Simulation summary

compound  case  method  remark  number of the slab's bonds left broken
(100)-oriented Si slab with a 2×1 reconstruction and every dimer atom singly terminated by Br  one impact of a neutral 15 eV Ar atom, incidence 0° from the normal, target 0.1 Å from the centre of the widest open gap between the top atoms, straight path 1.90 Å from Si located 1.2 Å below the top and 0.15 Å from Si located 2.5 Å below the top, T_slab = 0 K  r2SCAN molecular dynamics  not checked against measurements; a longer run might end differently; one trajectory, not a mean  0.00